Simulation summary

HSE06 ΔSCF on r2SCAN+rVV10 geometries gives a surface O atom (bonded to H and Al, and to Al of the adsorbate; 0.2 Å above the adsorbate-free surface's top heavy atom) beside the adsorbed product of the step O-AlMeCl* + O3 → O-AlCl(CH2-OOOH)* (earlier: AlMe2Cl monomer binds at O-H and loses Me as CH4) on hydroxylated α-Al2O3(0001) surface with 15.3 bridging OH groups per nm² (coverage 0.73 × 10¹⁴ cm⁻²) (remark: its lab check passed, but had no case like this; the product may have lower forms) a core-level O 1s binding energy (from the vacuum level of the adsorbate-free surface, calibrated to one measured line) of 536.63 eV and a core-level O 1s binding-energy shift (relative to the substrate's own line) of 2.48 eV.
PBEsol ΔSCF on r2SCAN+rVV10 geometries predicts that an O atom (in CHO2; bonded to C, and to Zn of the surface) of reacted HCOOH (split into CHO2 (on Zn) and H (on O)) on hydroxylated wurtzite ZnO(10-10) with 3.0 terminal OH, 3.0 bridging OH and 3.0 H2O per nm² (coverage 0.75 × 10¹⁴ cm⁻²) (remark: other products may be lower) has a core-level O 1s binding energy (from the vacuum level of the adsorbate-free surface, calibrated to one measured line) of 536.54 eV and a core-level O 1s binding-energy shift (relative to the substrate's own line) of 1.50 eV.
r2SCAN ΔSCF on r2SCAN+rVV10 geometries predicts that an O atom (bonded to C, and to Hf of the surface; O-C 1.29 Å, O-surface Hf 2.13 Å) of intact adsorbed CoCp(CO)2 on pristine (-111) facet of m-HfO2 (coverage 0.76 × 10¹⁴ cm⁻²) (remark: its lab check passed, but had no case like this) has a core-level O 1s binding energy (from the vacuum level of the adsorbate-free surface, calibrated to one measured line) of 536.25 eV, a core-level O 1s binding-energy shift (relative to the substrate's own line) of 0.76 eV, an initial-state part of the O 1s shift (relative to the substrate's own line) of 0.23 eV and a final-state (screening) part of the O 1s shift (relative to the substrate's own line) of 0.53 eV.
PBEsol ΔSCF on r2SCAN+rVV10 geometries gives a surface O atom (bonded to 2 Si, and to Al of the adsorbate; 0.1 Å above the adsorbate-free surface's top heavy atom) beside intact adsorbed AlMe2Cl on hydroxyl-free, siloxane-reconstructed α-quartz SiO2(0001) surface (coverage 0.70 × 10¹⁴ cm⁻²) (remark: its lab check passed, but had no case like this) a core-level O 1s binding energy (from the vacuum level of the adsorbate-free surface, calibrated to one measured line) of 539.00 eV and a core-level O 1s binding-energy shift (relative to the substrate's own line) of 0.71 eV.
PBEsol ΔSCF on r2SCAN+rVV10 geometries predicts that an O atom (in CH3O; bonded to C, and to 2 Zr of the surface) of reacted MeOH (split into CH3O (on Zr) and H (on O)) on bare monoclinic ZrO2(001) (coverage 0.93 per nm²) (remark: its lab check passed, but had no case like this; the surface is metastable, as it has a lower form; other products may be lower) has a core-level O 1s binding energy (from the vacuum level of the adsorbate-free surface, calibrated to one measured line) of 537.08 eV and a core-level O 1s binding-energy shift (relative to the substrate's own line) of 1.27 eV.
HSE06 ΔSCF on r2SCAN+rVV10 geometries gives an O atom (in C4H12O4Ti; bonded to C and Ti, and to Si of the surface) of reacted Ti(OMe)4 (turned into C4H13O5Ti (with OH from the slab, on Si)) on Si(100)-(2×1):H,OH with one of each on every dimer and all OH along the same edge of the row (coverage 0.85 × 10¹⁴ cm⁻²) (remark: its lab check passed, but had no case like this; the surface is metastable, as it has a lower form; other products may be lower) a core-level O 1s binding energy (from the vacuum level of the adsorbate-free surface, calibrated to one measured line) of 537.04 eV.
PBEsol ΔSCF on r2SCAN+rVV10 geometries gives a surface O atom (bonded to H and 3 In; 0.1 Å above the adsorbate-free surface's top heavy atom) beside reacted H2O2 (split into HO2 (on In) and H (on O)) on In2O3(111) (bixbyite, clean surface) (coverage 0.56 × 10¹⁴ cm⁻²) (remark: other products may be lower) a core-level O 1s binding energy (from the vacuum level of the adsorbate-free surface, calibrated to one measured line) of 537.14 eV and a core-level O 1s binding-energy shift (relative to the substrate's own line) of 2.04 eV.
HSE06 ΔSCF on r2SCAN+rVV10 geometries predicts that a surface O atom (bonded to 2 Ga, and to Ga of the adsorbate; 2.1 Å below the adsorbate-free surface's top heavy atom) beside the adsorbed product of the step O-GaMe2* → O-Ga(CH2)* + CH4 (earlier: GaMe3 binds at O-H and loses Me as CH4) on hydroxylated β-Ga2O3(010), with 5.8 terminal OH and 5.8 bridging OH per nm² (coverage 0.73 per nm²) (remark: its lab check passed, but had no case like this; the product may have lower forms) has a core-level O 1s binding energy (from the vacuum level of the adsorbate-free surface, calibrated to one measured line) of 535.88 eV and a core-level O 1s binding-energy shift (relative to the substrate's own line) of 0.12 eV.